DFT results

[r2SCAN+rVV10] Si(111), with one OH on each top Si atom, after replacing 0.9 OH per nm² by Cl, 1.15 nm² cell (remark: this method missed its lab check on level shifts): highest occupied energy level in the top half of the slab with respect to vacuum = -4.61 eV, CBM of the slab's upper half vs. vacuum = -3.50 eV
[optB88-vdW//rev-vdW-DF2] hydrogen adatom on Al-terminated RuAl(100) bearing 14.9 preadsorbed hydrogen atoms per square nanometre, lateral cell area: 1.07 nm² (remark: the same calculation in rev-vdW-DF2 missed its lab check on clean surfaces): ΔEf (vs. H₂(g)) = -0.24 eV, adsorption energy difference from the bare surface (positive if weaker) = 0.00 eV
[HSE06] rhombohedral perovskite lanthanum aluminum oxide, La-site vacancy (V(La)), net magnetization 3 μB (q = 0), 2 μB (q = -1) (remark: the spin is unsure): acceptor ionization energy (0/-1) = 0.55 eV, acceptor level (0/-1) below Ec = 4.91 eV
[TASK on r2SCAN geometries] wurtzite CdSe (P63mc) with Ga on 2.78% of the Cd sites (4.9×10²⁰ cm⁻³), periodic array of neutral dopants, at the undoped r2SCAN+rVV10 lattice, no spin-orbit coupling (remark: not checked against measurements; the mass is rough, as the band is strongly mixed): band velocity renormalization v/v_undoped at the Fermi surface (corrected for Brillouin-zone folding) = 0.90
[B3LYP-D4/C-PCM] first transition state in the aqueous oxidation of the Si-H bond of SiH(SiH3)2-H (a cluster model of silicon) by H2O2, 6 further explicit waters, etchant at 1 mol/L, multistep oxidation; at this point: Si-O forms: length of the Si–H bond to the leaving group = 1.535 angstrom, imag. freq. (abs. value) = 67 1/cm, forming Si–O bond distance = 2.220 angstrom, bond angle between the attacking and departing groups = 174 degrees
[r2SCAN+rVV10] unsupported (100) nanosheet comprising 6 cationic layers of orthorhombic Pbcn-ZrO₂, Miller indices referred to a 5.0 × 5.6 × 5.2 Å cell, NH substituted for O, 1 per 29 Å² surface cell on each side (remark: not checked against measurements; the Pbcn crystal isn't quite a minimum; it may have no barrier to the lower form; sensitive to the arrangement of H; only metastable): abs. face-to-face vacuum-level offset = 0.00 eV
[r2SCAN+rVV10] single Se atom on free-standing 1L h-BN with a one-ring hexavacancy (remark: barely checked against measurements): adsorption energy at the most favorable site (isolated-atom reference, positive if exothermic) = 5.53 eV, ΔE_trap at the deepest site (relative to a pristine-sheet adatom, negative if trapped) = -5.08 eV
[r2SCAN] near-interface N vacancy complexed with 2 H atoms for Si₃N₄ on the polar faces of GaN, 1.4 Å inside GaN from interface 1, Si₃N₄/GaN on the (0001) Ga face (remark: one site in one model; shallow levels aren't counted; the passivant doesn't stay bonded at the defect; its depth differs with its charge): stable charge state q at EF = EV (GaN) = 3 e, stable charge state for the Fermi level at the GaN conduction band minimum = 1 e
[r2SCAN] molybdenum in Im3̄m, Cu-Cl complex formed by replacing two Mo atoms with one Cu and one Cl, 108-site cell, d_pair = 2.87 Å, site-to-site distance 3.15 Å, 4 host neighbors in common (remark: this method missed its lab check on indium's pairs in Cu and Ag): E_bind (> 0 attractive, < 0 repulsive) = 0.413 eV
[r2SCAN on HSE06 geometries] 4H-carborundum, vanadium substitutional on Si neighboring a P substitutional on C, 4H polytype, charge +1, spin 1/2, on the quasi-cubic site of C and the quasi-cubic site of Si, about Cs symmetry, nucleus: Si with 4 C at 1.86 to 1.93 Å, 2.69 Å from the atom with the most spin, mean of 2 alike: atomic spin population (Voronoi partitioning) = 0.014 electrons
[ωB97M-V/SMD//B3LYP-D4 with no outer waters] aqueous [Ce(O₂)(H₂O)₇]²⁺ ion, distorted tricapped trigonal prismatic, singlet, ligand bound by 2 O; ligand, in any protonation state: peroxide: intrinsic atomic orbital (IAO) charge of the Ce atom = 1.36 e, Σq_IAO over the O₂ ligand = -0.66 e, average IAO charge per water ligand = 0.19 e, most positive IAO partial charge among the hydrogen atoms = 0.433 e
[r2SCAN-D4//ωB97X-D3(BJ)] the gas-phase ligand exchange RuO(CH3)2F2 + Al(CH3)3 → RuO(CH3)3F + Al(CH3)2F (remark: not checked against measurements): molar reaction enthalpy ΔrH at T = 298 K = -151.4 kJ mol⁻¹
[r2SCAN] GaN in F-43m, in tension along [111], other stresses relaxed (remark: not checked against measurements): engineering strain corresponding to the ideal tensile strength = 13.6 %
[r2SCAN] Si vacancy with added 3 H near the interface of SiO2 on the polar faces of 4H-SiC, 0.7 Å from the SiO₂/4H-SiC(0001) Si-face interface (interface 1), on the 4H-SiC side (remark: one site in one model; not checked against measurements): binding energy (positive if bound) relative to 3 separate atoms of interstitial H 7.0 Å into the 4H-SiC (Fermi level at the CBM of 4H-SiC) = 7.50 eV
[r2SCAN on HSE06 geometries] zinc-blende SiGe, vanadium at an interstitial site, an ordered alloy, charge +2, spin 3/2, about Td symmetry, nucleus: Si with 4 Ge at 2.40 Å, 6.07 Å from the atom with the most spin, mean of 12 alike: atomic spin population (Voronoi partitioning) = 0.005 electrons
[PBEsol on rescaled r2SCAN geometries] niobium monophosphide in I4₁md, self-supporting film (orientation (112), thickness 0.66 nm), 6 atomic layers thick, different top and bottom surfaces, ordered adsorption of H (3.4 atoms/nm²) on the Nb-terminated top only, conduction along [111̄] at 300 K (remark: not checked against measurements): ballistic conductance per unit width = 2.06 G₀/nm, G_ballistic/A = 0.245 ×10¹⁵ S/m², conductance per unit cross section relative to bulk in the ballistic limit = 6.39, σ/σ_bulk in the constant relaxation time approximation with τ = τ_bulk = 3.75
[r2SCAN] indium(III) phosphide in F4̄3m, In-core 30° Shockley partial with In on the P site,, Burgers vector 1/6⟨112⟩, line along ⟨110⟩, glide plane (111), core structure: glide set, with its core atoms paired along the line, one defect per 16.7 Å of line (remark: not checked against measurements): +1/0 charge-state transition energy in the bulk crystal, away from the dislocation, referenced to the bulk valence band edge = 0.49 eV, 0/-1 charge-state transition energy in the bulk crystal, away from the dislocation, referenced to the bulk valence band edge = 0.75 eV
[HSE06] alpha-gallia in R3̄c, Re substitutional on Ga (Re(Ga)): 0–0 transition energy for electron capture starting from charge state +2 = 2.41 eV, Franck-Condon shift dFC for capture of an electron by a center of charge +2 = 1.06 eV, average phonon energy for electron capture in charge state +2 = 83 meV, lower bound on the Huang–Rhys factor S for electron capture in charge state +2 = 12.7, classical electron capture barrier for charge state +2 = 0.43 eV, emission maximum assuming radiative electron capture by a center of charge +2 = 1.35 eV
[r2SCAN+rVV10] BiSbTe₃ in P2/m, C at an interstitial site (Cᵢ), atomically ordered alloy (remark: a lower state may be missing; the spin is unsure; this charge state isn't settled): m_loc(C), q = +3, PAW-sphere projection = 0.32 Bohr magnetons
[HSE06 on r2SCAN geometries] amorphous indium-gallium oxide (1:1 In:Ga), Ga atom (bonded to 4 O; 2.82 Å from the defect) at interstitial H (charge +1; as a hydroxyl; nearest metals In at 2.5 Å, In at 2.6 Å, In at 2.7 Å, Ga at 2.8 Å and Ga at 2.8 Å) (remark: such values missed their lab check; a learned potential made the glass; includes a lasting rearrangement of the glass): ⁷¹Ga C_Q = 16.2 MHz
[r2SCAN] a CuInP2S6-type monolayer of CuLaP2Se6, in a form with the mobile ion in the middle plane, moved towards the phosphorus, on the polar form's lattice (remark: not checked against measurements): ΔE relative to the polar state = 124.69 meV per 10-atom cell
[HSE06] Ge monovacancy near the interface between HfO₂ and Ge(001), in Ge, 1.8 Å from interface 1 (upper Ge(001) face in contact with HfO₂), site coordinated by 4 Ge (remark: one site in one model; this method missed its lab check): 73Ge isotropic hyperfine interaction at the main spin-bearing atom, charge state -3 = -334.0 MHz
[PBEsol ΔSCF on HSE06 geometries] amorphous Al₂O₃/amorphous In₃GaZn₂O₈ heterostructure, O atom (bonded to 1 Zn at 1.98 Å and 3 In at 2.11 to 2.34 Å; 4.7 Å from the defect's centre; 2.4 Å into the amorphous In3GaZn2O8 from the interface) at an O vacancy (charge 0; 5.2 Å into the amorphous In3GaZn2O8 from the interface) in a stack (remark: atoms' shifts narrowly missed their lab check; one small model of the interface): O 1s core-level shift with respect to the mean binding energy in the interior of a-In₃GaZn₂O₈ without the defect = 0.12 eV, initial-state contribution to the O 1s core-level shift relative to the mean line position inside defect-free amorphous In₃GaZn₂O₈ = 0.23 eV, core-hole screening part of the oxygen 1s XPS peak shift from the mean position inside the defect-free amorphous In₃GaZn₂O₈ layer = -0.11 eV
[r2SCAN] tantalum heminitride in P3̄1m, Ar at an interstitial site (Arᵢ), another low-energy site, Ar with 6 Ta and 8 N neighbors, 2.16 Å from the nearest ideal Ta lattice position (remark: rough, from a coarse k-mesh): trace of the relaxation volume tensor = 15.7 Å3
[PBE0-D3(BJ) on r2SCAN+rVV10 geometries] amorphous Al2SiO5, reaction Al-O + NH3 → Al-NH2 + H-O of one molecule with one Al-O bond, at one 1.8 Å bond picked as typical, with the attacked Al bonded to 4 O, and the leaving O to 1 Si and 2 Al at angles of 92° and 138° to the bond (remark: a learned potential made the glass): calculated zone-centre energy gap of the cell prior to the molecule's arrival = 6.51 eV, calculated supercell band gap at Γ with the unreacted molecule nearby = 6.51 eV, calculated Eg (Γ point, TS) = 6.46 eV, calculated Γ-point electronic gap of the cell in the reaction's final state = 6.34 eV
[HSE06 on r2SCAN+rVV10 geometries] tetragonal HfO₂:Y,Nb (P42/nmc, 6.25% Y and 6.25% Nb relative to all cations), polar-phase (001) in-plane lattice, ε∥ = 0%, this phase in its lowest-energy epitaxial orientation, single quasirandom Hf₂₈Y₂Nb₂O₆₄ supercell (remark: not checked against measurements): calculated VBM–CBM gap (counting any defect levels) = 4.91 eV
[r2SCAN] ruthenium monosilicide in Pm3̄m, vacancy-assisted Co migration, Ru sublattice, paired with V_Ru, rich limits at the elemental references or the onset of spontaneous vacancy formation, other compounds not considered (remark: this method missed its lab check; an upper bound; diffusion in real samples may be far faster): Ru-rich activation energy for diffusion via equilibrium vacancies = 4.65 eV, Si-rich activation energy for diffusion via equilibrium vacancies = 4.38 eV
[HSE06] a Si dangling bond (backed by three O) near the interface of SiO2 on Si0.75Ge0.25(110) strained to Si, 4.3 Å into the amorphous SiO2 from interface 2, total charge 0, reaction: Si-H + NH3 → Si-NH2 + H2 (remark: one path at one site in one model; an end point may not be fully relaxed; may include a change elsewhere in the stack; the path dips below its start; the path dips below its end; the reactants have a lower arrangement; not checked against measurements): energy of the final state relative to the initial state = -0.58 eV
[RPBE//rev-vdW-DF2] the reaction (CH3)2NNH2* → N(CH3)2* + NH2* on Ru(0001) precovered with 1.3 hfac per nm², 1.59 nm² cell, hfac: hexafluoroacetylacetonate: activation barrier relative to the adsorbed reactant = 0.52 eV
[LAK on r2SCAN geometries] amorphous gallium-zinc oxide (5:1 Ga:Zn), Ga atom (bonded to 5 O; 2.77 Å from the defect) at an O vacancy holding two H (charge +2; as one H on metal and a hydroxyl; the missing O was bonded to 3 Ga; nearest metals Ga at 1.8 Å, Ga at 1.8 Å, Ga at 2.5 Å, Ga at 3.3 Å and Ga at 3.4 Å) (remark: such values missed their lab check; a learned potential made the glass): ⁷¹Ga C_Q = 22.6 MHz
[ωB97X-D3(BJ)] TS for the gas-phase reaction of WCl₅ with SiH₃OH to give W(OSiH₃)Cl₄ and HCl, doublet path; second reactant: a molecular model of a lone silanol, in its smallest model; surface modeled: silica: distance between the W and Cl atoms of the bond being broken = 2.59 angstrom, MBO(W–Cl) for the breaking bond = 0.51, distance between the H and O atoms of the bond being broken = 1.30 angstrom, MBO(H–O) for the breaking bond = 0.31, forming W–O bond length = 1.98 angstrom, MBO(W···O) for the bond being formed = 0.75
[r2SCAN] Cu (fcc) sigma-3 (112)[11̄0] symmetric tilt grain boundary containing W, segregation site: most open Cu, boundary area per solute atom = 0.63 nm² (remark: this method missed its lab check): segregation energy relative to a substitutional site in bulk Cu (negative = favorable segregation) = -0.21 eV